Simulation summary

Task: estimate the DFT-HSE06 result for the Al₄CuMo(1 0 1) surface in P4/mmm, #123 (10.1 Å thick film) (remark: doubtful: it includes the strain energy of another functional's geometry).
Answer: surface energy σ 1.40 J/m²

Task: estimate the DFT-HSE06 result for the GaKSe₂(0 0 1) surface in C2/c, #15 (21.4 Å thick film).
Answer: surface energy σ 0.30 J/m²

Task: estimate the DFT-r2SCAN result for the Mo₇V₅(1 0 0) surface in C2/m, #12 (19.4 Å thick film).
Answer: surface energy σ 3.01 J/m²

Task: estimate the DFT-PBEsol result for the Ga₂HgPo₄(1 0 1) surface in I-42m, #121 (16.5 Å thick film).
Answer: surface energy σ 0.35 J/m²

Task: estimate the DFT-r2SCAN result for the Cu₄Ru₂La₃(0 1 0) surface in C2/m, #12 (6.3 Å thick film).
Answer: surface energy σ 1.15 J/m²

Task: estimate the DFT-HSE06 result for the ordered Pb₂CdS₁.₅Se₁.₅(0 1 0) surface in C2/m, #12 (18.5 Å thick film) (remark: doubtful: it includes the strain energy of another functional's geometry).
Answer: surface energy σ 0.33 J/m²

Q: What does DFT-r2SCAN give for the Al₃Cu₂Ag₃(11-20) surface in P3m1, #156 (7.1 Å thick film)?
A: The surface energy σ is 1.00 J/m².

Task: estimate the r²SCAN+rVV10+SOC result for the (110) surface of Ge5Te6 in C2/m (17.5 Å film) (remark: doubtful: it includes the strain energy of another functional's geometry).
Answer: surface energy σ 0.32 J/m²